Task: estimate the r2SCAN result for monoclinic ordered Mg0.8Zn0.2S0.8Te0.1Se0.1 in Cm.
Answer: mean atomic volume 23.2 Å³/atom

Task: estimate the PBEsol result for BaCa3Ru4O12 in Pm.
Answer: mean atomic volume 11.6 Å³/atom

Task: estimate the PET-MAD-S 1.6 (machine-learned potential) result for tetragonal VSn in I4/mmm.
Answer: mean atomic volume 19.1 Å³/atom

Task: estimate the PET-OMat-S (machine-learned potential) result for orthorhombic ordered Mo0.75W0.25Pt2 in Immm.
Answer: mean atomic volume 15.6 Å³/atom

Q: What does PBEsol give for Cs2Fe2I5Br in Cm?
A: The mean atomic volume is 39.9 Å³/atom.

Task: estimate the SevenNet-l3i5 (machine-learned potential) result for monoclinic Ir7NiSnGe3 in Cm.
Answer: mean atomic volume 14.9 Å³/atom

Q: What does r2SCAN give for RhNi3 in Pmmn?
A: The mean atomic volume is 11.5 Å³/atom.

Q: What does r²SCAN+D3(BJ) give for Mo2VSe5Te in Cm?
A: The mean atomic volume is 21.3 Å³/atom.

Q: What does PBEsol give for LaAuAl6 in P4/mmm?
A: The mean atomic volume is 19.9 Å³/atom.

Q: What does r2SCAN give for YInSn in P3m1?
A: The mean atomic volume is 27.5 Å³/atom.

Task: estimate the LDA result for tetragonal Ba2SrSnO in P4/mmm.
Answer: mean atomic volume 28.9 Å³/atom

Task: estimate the rev-vdW-DF2 result for monoclinic ZrNbSn2Te8 in Pm.
Answer: mean atomic volume 31.0 Å³/atom

Task: estimate the PBEsol result for Ba3In2O4S2 in I4/mmm.
Answer: mean atomic volume 19.6 Å³/atom

Task: estimate the PET-OMAD-S (machine-learned potential) result for TiPdSi in Pnma.
Answer: mean atomic volume 14.5 Å³/atom

Q: What does PBEsol give for monoclinic Y6Sb5Se in C2/m?
A: The mean atomic volume is 27.7 Å³/atom.

Q: What does r2SCAN give for SnHg3S4 in P-43m?
A: The mean atomic volume is 27.8 Å³/atom.

Task: estimate the PBEsol result for orthorhombic In2Ga6As2Bi5Sb in Fmm2.
Answer: mean atomic volume 30.3 Å³/atom

Task: estimate the PBEsol result for tetragonal CaNi4Ge6 in I-42m.
Answer: mean atomic volume 15.4 Å³/atom

Q: What does PET-OMat-S (machine-learned potential) give for triclinic Sr4Ca4MgAg3 in P1?
A: The mean atomic volume is 36.8 Å³/atom.

Q: What does PBEsol give for Sc8As2Se5S in Immm?
A: The mean atomic volume is 19.4 Å³/atom.

Task: estimate the r²SCAN+D3(BJ) result for Ta4Se9S3 in Pm.
Answer: mean atomic volume 20.8 Å³/atom

Q: What does PBEsol give for LaY3Ni4O10 in Pm?
A: The mean atomic volume is 11.6 Å³/atom.

Q: What does HSE06 give for triclinic ordered LaIn0.25Ga0.75O3 in P-1?
A: The mean atomic volume is 12.4 Å³/atom.

Q: What does PBEsol give for tetragonal MoPt in P4/mmm?
A: The mean atomic volume is 14.9 Å³/atom.